DFT results

formula, symmetry, theory, result, expt.
rutile GeO2, -, RPBE, calculated energy band gap 1.2 eV, "optical gap = 5.35 eV (rutile, direct-allowed transition)"
Al2SeS, P-6m2, PBE+D3, lowest q = 0 optical phonon frequency ν_opt (minus sign if imaginary) 23.26 cm-1, -